Simulation summary

At the PET-OMat-S (machine-learned potential) level, MgSrSi (space group P4₂/mmc, No. 131) shows a formation energy of -0.10 eV/atom.

According to r²SCAN-L, RhRuZrZn (space group F4̄3m, No. 216) has a formation energy of -0.55 eV/atom.

According to LDA, Zn₃CdSTe₃ (space group R3m, No. 160) has a formation energy of -0.48 eV/atom.

At the AM05 level, GaCuNi₂ (space group P4/mmm, No. 123) shows a formation energy of -0.32 eV/atom.

According to SCAN+rVV10, Mg₂BN₂Cl (space group C2/c, No. 15) has a formation energy of -1.46 eV/atom.

According to r2SCAN, Rb2SnCl4Br2 (space group I4/mmm) has a formation energy of -1.68 eV/atom.

At the LDA level, PbZnSr₂S₄ (space group P2/m, No. 10) shows a formation energy of -1.46 eV/atom.

At the SevenNet-0+D3(BJ) (machine-learned potential) level, InAlAg₂SeS₃ (space group P1, No. 1) shows a formation energy of -0.60 eV/atom.

According to SCAN, Ni2InSn (space group P4/mmm) (remark: doubtful: it includes the strain energy of another functional's geometry) has a formation energy of -0.02 eV/atom.

According to HSE06, InLuOSe₂ (space group P4/nmm, No. 129) has a formation energy of -1.85 eV/atom.

At the vdW-DF-cx level, AlTi₃Co₄ (space group Im3̄m, No. 229) shows a formation energy of -0.50 eV/atom.

At the WC level, Cu4TeSe5 (space group I4/m) (remark: doubtful: it includes the strain energy of another functional's geometry) shows a formation energy of -0.04 eV/atom.